Simulation summary

At the MACE-MPA-0 (machine-learned potential) level, CoPt2Ni9 [P4/mmm] shows a C44 of 128.7 GPa, a VRH Poisson's ratio of 0.306, a longitudinal wave speed cL in a polycrystal of 5.516 km s⁻¹, a polycrystalline shear wave velocity of 2.916 km s⁻¹ and a Debye temperature (elastic) of 426.1 K. According to r2SCAN, MgNb3Ir2NiIn2 [Amm2] has an incompressibility of 180 GPa. At the r2SCAN+rVV10+SOC level, PPbF7 [P-1] shows a calculated minimum direct band gap of 5.739 eV. According to HSE06, K2Ca2SbBi [P4mm, No. 99] has a calculated minimum direct band gap of 1.847 eV, a GH of 9.92 GPa, a Young's modulus E in the Hill approximation of 25.23 GPa, a C11 of 37.70 GPa, a C12 of 2.51 GPa and a C13 of 13.42 GPa. According to PET-OMat-S (machine-learned potential), Ir6Mn3CrNb2 [C2/m, No. 12] has an atomic volume of 14.3 A^3/atom. According to vdW-DF-cx, Nb8CuNi3Al12 [R-3m] has an average DOS within approximately ±0.4 eV of the Fermi level of 0.577 states/eV per atom. According to r2SCAN+rVV10, Ni7Nb6 [R-3m, No. 166] has a formation energy of -0.21 eV/atom. According to r2SCAN, WGe [P4/nmm, No. 129] has a formation energy of 0.11 eV/atom. According to HSE03, O3-CoNaO2 [R-3m, No. 166] (+1% uniaxial strain along [1-100], other dimensions held) has a calculated minimum direct band gap of 3.906 eV. At the vdW-DF2 level, Fe2SrSe6 [P-31m, No. 162] (at 1.5 GPa) shows a calculated band gap of 0.00 eV. According to PBEsol, W5Ta4Hf [P4/mmm, No. 123] has an average DOS within approximately ±0.2 eV of the Fermi level of 0.867 states/eV per atom. According to r2SCAN, KCdCO3H [P-6m2, No. 187] (on the lattice of KCdCO3F) has a nearest-neighbor distance averaged over all atoms of 1.763 Å and a ⟨dNN⟩ (H site, 2-fold coordination) of 2.218 Å.